First-principles data

[HSE06+D3(BJ)] ordered HfSe1.25S0.75 [No. 6]: theoretical band gap = 0.89 eV
[DFT-HSE06] rhenium trioxide [No. 191], (10-10) slab, 9.3 Å film (remark: doubtful: it includes the strain energy of another functional's geometry): surface energy = 1.15 J/m²
[DFT-PBEsol] yttrium aluminum sulfide Y4AlS3 [No. 65], neutral yttrium monovacancy (next to 2 Al and 4 S), 32-atom cell, from the pure elements: defect formation energy = 2.41 eV
[DFT-HSE06] TiCo intermetallic [No. 63], (0 0 1) slab, 7.9 Å film: theoretical band gap = 0.00 eV [measured: bulk TiCo (Pm-3m): band gap = 0 eV (a metal, no gap)]